Calculated properties

quartz-type GeO2, N_O center, charge +1, spin 1, about C1 symmetry, nucleus: Ge with 3 O at 1.71 to 1.73 Å and 1 N at 1.93 Å, 1.93 Å from the atom with the most spin
functional: DD-PBE0 on HSE06 geometries
remark: a lower, rearranged state exists
quadrupole coupling eQVzz/h of ⁷³Ge: -60.4 MHz
net spin on the atom (in its Voronoi cell): -0.005 electrons

α-quartz SiO2 (P3221), Ge on Si's site next to N on O's site, charge 0, spin 1/2, about C1 symmetry, nucleus: Ge with 3 O at 1.73 Å and 1 N at 1.80 Å, part of the defect, 1.8 Å from the atom with the most spin
functional: DD-PBE0 on HSE06 geometries
quadrupole coupling eQVzz/h of ⁷³Ge: 22.4 MHz
net spin on the atom (in its Voronoi cell): 0.002 electrons